At the rev-vdW-DF2 level, SiBr on a tetragonal MoSi2(110) surface terminated by both Mo and Si atoms (remark: some starts fell apart, so it may be short-lived) shows a shortest bond from adsorbate Si to surface Si of 2.32 Å, a shortest bond from adsorbate Si to surface Mo of 2.97 Å, a shortest bond from adsorbate Br to surface Mo of 2.67 Å and a Si-Br bond length within the adsorbate of 2.57 Å.